DFT-r2SCAN run on low-density a-InGaZnO4 model with ρ = 4.75 g·cm⁻³, Ga atom (bonded to 4 O; 2.26 Å from the defect) at interstitial H (charge -1; as a hydroxyl; nearest metals Ga at 2.3 Å, Zn at 2.4 Å, In at 2.6 Å, Zn at 2.9 Å and In at 3.0 Å) (remark: not checked against measurements; a learned potential made the glass; metals trap two of the electrons, and in HSE06 such forms are almost never as stable as charge +1; without the cell's charged background, about 0.2 eV higher per unit of positive charge; with the core hole its sign may differ) finished: initial-state Ga 1s binding-energy shift (relative to its element's mean in the defect-free film) = 0.29 eV, initial-state Ga 1s binding-energy shift (relative to the same atom without the defect) = 0.18 eV
r2SCAN on r2SCAN+rVV10 geometries run on amorphous SiO2 with a surface OH density of 4.1 nm⁻², Cl atom (in Cl2HOSi; bonded to Si; one of 2 alike) of the adsorbed product of the step O-SiCl3* + H2O → O-SiCl2(OH)* + HCl (earlier: SiCl4 binds at O-H and loses Cl as HCl), coverage = 0.69/nm2 (remark: one small patch, and a learned potential made the glass; the surface is metastable, as it has a lower form; the product may have lower forms) finished: Bader charge of Cl (ground state) = -0.74 e, Bader charge of Cl (with the core hole, counting its charge) = 0.06 e, adsorbate's gain of Bader electrons with the core hole (which overstates the charge transfer) = 0.09, range of the initial-state Cl 2p3/2 shifts over the like atoms (highest less lowest) = 0.30 eV